First-principles data

Formula & Space group & System & Functional & Remark & Result \\
\hline
monoclinic HfO2 & P2_1/c, no. 14 & Ba dopant on a Hf site paired with a S dopant on an O site, charge +1, spin 1/2, on the O site with 3 Hf at a mean 2.08 Å, about C1 symmetry, nucleus: O with 1 S at 1.66 Å, 2 Hf at 2.19 to 2.27 Å and 1 Ba at 2.59 Å, 1.66 Å from the atom with the most spin & r2SCAN on HSE06 geometries & this charge is never the stable one & eQV_zz/h at the ¹⁷O nucleus -7.78 MHz; atomic spin population (Voronoi partitioning) 0.119 electrons \\
hafnon (HfSiO4) & - & B dopant on a Si site paired with an interstitial H atom, charge +1, spin 1/2, about C1 symmetry, nucleus: O with 1 Si at 1.63 Å and 2 Hf at 2.09 to 2.33 Å, 2.87 Å from the atom with the most spin & DD-PBE0 on HSE06 geometries & the sign means little, as η is near 1 & eQV_zz/h at the ¹⁷O nucleus -2.77 MHz \\